formula, case, method, remark, bond length Si-H [Å], shortest bond length Si-Si [Å], longest bond length Si-Si [Å]
Si(110):H with a single H on every topmost Si atom, "surface Si atom (bonded to H and 3 Si; 2.0 Å below the adsorbate-free surface's top heavy atom) beside intact adsorbed RuO4, coverage = 0.80/nm2", r2SCAN+rVV10, "at best metastable, as a reacted form is lower; a bond of the surface opens", 1.51, 2.33, 2.35